Calculated properties

According to PET-MAD-S 1.6 (machine-learned potential), a sheet of TeMoO6 (on the lattice of WMoO6) (remark: without LO-TO splitting) has a highest phonon wavenumber at q = 0 (without LO–TO splitting) of 1003 cm⁻¹.